Simulation summary

Formula	Symmetry	System	Functional	Result	expt.
NbScMn2O6	R3	-	r2SCAN+U	cell volume per atom 11.6 Å^3/atom	-
(112) Al2HfSi surface	I4/mmm	-	DFT-r2SCAN	WF 4.28 eV	-
(201) GaSc2Si2 surface	P4/mbm	-	DFT-r2SCAN	surface energy 1.16 J/m2	-
(102) SnAlGaMgN4 surface	P-42_1c	-	DFT-r2SCAN	surface energy 2.25 J/m2	-
Mo7W5	P2/m	-	DFT-r2SCAN	cell volume per atom 15.7 Å^3/atom	-
Au2PdRb2	Cmce	-	r2SCAN+rVV10	net spin moment 0.00 μB/atom	-
ReW2VZr2O16	P1	-	r2SCAN+rVV10	cell volume per atom 12.7 Å^3/atom	-
(10-1) NbKTe2 surface	P2_1/m	-	r2SCAN+rVV10	WF 3.30 eV	-
Sn2TeSe	Pmc21	-	r2SCAN+rVV10	cell volume per atom 30.1 Å^3/atom	-
Al4Zr2Sc2C7	P-3m1	-	DFT-r2SCAN	cell volume per atom 12.2 Å^3/atom	-
Ga13Cs6Ge13As8	F-43m	-	DFT-r2SCAN	K_0 52 GPa	-
Mo3Al2N6	P6_3/mcm	-	DFT-r2SCAN	ρ_calc 6.66 g cm⁻³; E_compound − E_competing phases -21 meV atom⁻¹; energy of cohesion 5.77 eV atom⁻¹	-
Sn2Al7Th6CsSi9	P-6m2	-	DFT-r2SCAN	K_0 74 GPa	-
BeCu2GeSe4	I-42m	-	the study of doping limits (r2SCAN, against HSE06's band edges)	E_C − E_F at the n-type doping limit 0.40 eV; p-type Fermi level limit above E_v -0.10 eV	-
CuSr2LiAs2	P-6m2	-	r2SCAN+rVV10	K_0 55 GPa	-
NiSi	Pmmn	(110) surface, no spin	DFT-r2SCAN	WF 4.77 eV	NiSi (Pnma): work function 4.82 eV
Mn2Ti3O8	P4332	-	DFT-HSE06	computed electronic band gap 3.91 eV	-
TlCuZn12S14	P1	-	r2SCANh	computed E_g (with SOC) 1.80 eV	-
V7La24BO48	Pm	-	r2SCAN+U	K_0 117 GPa	-
Bi6LaSbS12	P2_1/m	-	optB88-vdW	net spin moment 0.00 μB/atom	-
Cu2GeSe2S	Imm2	-	DFT-r2SCAN	shear modulus of elasticity 30 GPa; Young's modulus E 79 GPa	-
Mg6V2O9	P-31m	-	DFT-HSE06	computed E_g (direct) 2.88 eV; ρ_calc 3.95 g cm⁻³; E_compound − E_competing phases 51 meV atom⁻¹	-
Re2MgN4	Pbcn	-	DFT-HSE06	computed E_g (direct) 1.56 eV; computed E_g (with SOC) 0.89 eV	-
WSc6C6	R-3	-	DFT-r2SCAN	shear modulus of elasticity 110 GPa; Young's modulus E 265 GPa	-